Simulation summary

| Formula | Space group | Case | Method | Mean outward shift of the defect site's first shell of neighbours [Å] | Largest shift of a host atom [Å] |
|---|---|---|---|---|---|
| Ba3ZrSn2O9 | P4/mmm | neutral Sn vacancy, 30-atom cell | DFT (PBEsol) | 0.057 | 0.148 |